Computed values

Compound, Space group, Case, Theory, Remark, Result
monoclinic ZrO2, P21/c, "C on O's site next to Cl on O's site, charge 0, spin 1/2, on the O site with 4 Zr at a mean 2.21 Å and the O site with 3 Zr at a mean 2.09 Å, about C1 symmetry, nucleus: Zr with 5 O at 2.06 to 2.26 Å, 1 C at 2.31 Å and 1 Cl at 2.43 Å, 2.31 Å from the atom with the most spin", HSE06, this charge is never the stable one, ⁹¹Zr quadrupole coupling constant C_Q -25.1 MHz; asymmetry parameter η 0.58; site spin magnetisation (Voronoi-cell integration) 0.039 electrons; s-orbital spin population in the atom's PAW sphere 0.004 electrons; p-orbital spin population in the atom's PAW sphere 0.002 electrons; d-orbital spin population in the atom's PAW sphere 0.026 electrons
"HfO2(-111) (monoclinic, clean surface)", -, "C atom (in C3H5O2; bonded to 3 H and C) of reacted EtCOOH (split into C3H5O2 (on Hf) and H (on O)), adsorbed at a surface density of 0.76 × 10¹⁴ per cm²", PBEsol ΔSCF on r2SCAN+rVV10 geometries, "its lab check passed, but had no case like this; other products may be lower", "C 1s BE (vs. E_vac of the adsorbate-free surface, one-point calibration to experiment) 290.15 eV"
the aqueous cleavage of the Si-N bond of SiF3-N(SiH3)2 (a cluster model of silicon nitride) by acid hydrolysis with H3O⁺, -, "6 further explicit waters, etchant at 1 mol/L, associative path", ωB97M-V/SMD//B3LYP-D4, "this method missed its lab check; probably too high, as the hydronium must stay beside the bond", "relative electronic energy of intermediate 3 (adduct, separated reactants as zero) -60.5 kJ/mol; electronic energy change from the isolated reactants to the fourth TS (cleavage of the silicon–nitrogen bond) -43.9 kJ/mol; E_el(product complex) − E_el(separated reactants) -78.0 kJ/mol"
amorphous InGaZnO4 with 6.9 OH per nm², -, "band of the Ga-O stretch of OH bonded to Ga (the higher in wavenumber of 2 such; one mode per cell) at the reacting site before the step O-H* + SiMe3(NMe2) → O-SiMe3* + HNMe2, 1.2 nm² cell", r2SCAN+rVV10, "such values missed their lab check in r2SCAN+rVV10; one small patch, and a learned potential made the glass", harmonic wavenumber 683 1/cm; vibrational wavenumber in the harmonic approximation with hydrogen exchanged for deuterium 668 1/cm
4H-carborundum, -, "silicon–magnesium complex (SiC–MgSi), 4H polytype, charge -1, spin 1/2, on the quasi-cubic site of C and the quasi-cubic site of Si, about C3v symmetry, nucleus: Si with 3 Si at 2.17 Å and 1 Mg at 2.40 Å, part of the defect and with the most spin", r2SCAN on HSE06 geometries, the isotropic part lacks core polarization, ²⁹Si isotropic hyperfine coupling constant -295 MHz; anisotropic ²⁹Si hyperfine constant b (A∥ = a + 2b) -60.9 MHz
SnF4(001) slab, -, "reaction Sn(OCH3)2* + F* + Si(CH3)3(OCH3)(g) → Sn(OCH3)3* + SiF(CH3)3(g) at a top Sn atom (originally bonded to 6 F), A = 1.65 nm² per surface cell", ωB97M-V//r2SCAN+rVV10, not checked against measurements, reaction energy ΔE for taking up the ligand -0.37 eV
amorphous SiO2 with 4.1 OH per nm², -, "band of the O-H stretch of hydrogen-bonded OH bonded to Hf (one mode per cell) at the reacting site before the step O-H* + O-Hf(OH)3* → (O)2Hf(OH)2* + H2O (earlier: HfCl4 binds at O-H and loses Cl as HCl, then H2O replaces the grafted group's Cl with OH, releasing HCl (three times)), 1.5 nm² cell", rev-vdW-DF2, "not checked against measurements; one small patch, and a learned potential made the glass", surface-normal component of the infrared intensity per cell 68 km/mol
niobium mononitride (NbN), P-6m2, "C at a vacancy trap on the Nb sublattice, C coordinated to 1 N, host N displaced off-site, vacancy formation energy included, C referenced to diamond and removed Nb to elemental Nb", PBEsol on rescaled r2SCAN geometries, not checked against measurements, dissolution energy neglecting zero-point vibrations 6.63 eV
grain-boundary diffusion of O along the Σ11 (332)[1-10] symmetric tilt boundary of fcc Cu, -, -, r²SCAN, this method missed its lab check, barrier to interstitial diffusion of O along [1-10] 0.28 eV; barrier to interstitial diffusion of O along [11-3] 1.24 eV
Ga interstitial near the amorphous HfO2/amorphous In3GaZn2O8 interface, -, "0.6 Å into the amorphous In3GaZn2O8 from interface 2, bonded to 6 O at charge +3, Fermi level at the VBM of amorphous In3GaZn2O8, against α-Ga", HSE06, one site in one model; includes a wider rearrangement of the stack; not converged with the cell's size; a hybrid's energy for a metal is a doubtful reference; not checked against measurements, formation energy for a defect charge of +3 -8.03 eV
5-fold site of α-AlF3(01-12), -, "ligand transfer F* + SiCl4 → Cl* + SiFCl3, which hands Cl to a top Al atom (originally bonded to 5 F; already with 1 Cl in place of as many F), A = 1.92 nm² per surface cell", r2SCAN+rVV10, this method missed its lab check on barriers; other bonds change too; the barrier may be largely the molecule's release from another site, "activation barrier relative to the adsorbed state 0.50 eV; transition-state energy relative to the separated reactants -0.21 eV; barrier for the reverse step, starting from the adsorbed products 0.12 eV"
the reaction OC(O)CC(O)O* → CC(O)O* + CO2* on Pt(111), -, -, RPBE//rev-vdW-DF2, not checked against measurements, reaction energy for separately adsorbed reactants and products -1.36 eV